Computed values

Calculations on Cs2YZn3F12 [R-3m] with r²SCAN yield a ħω_p of 1.35 eV, an rms band velocity at the Fermi level of 2.47 ×10⁵ m/s, a resistivity–mean free path product (ρλ) of 67.4 ×10⁻¹⁶ Ω m², a minimum plasma energy ħω_p of 0.09 eV, a largest principal plasma frequency of 1.66 eV and an electrical resistivity times electron mean free path (ρ·λ) for transport along the best axis of 45.1 ×10⁻¹⁶ Ω m².
With r²SCAN, we obtain for RuTiBaP2 [I-4m2, tetragonal] an average Bader volume of Ba of 25.6 Å3, an average Bader volume of Ti of 10.0 Å3, an average Bader volume of Ru of 19.5 Å3 and an average Bader volume of P of 23.8 Å3.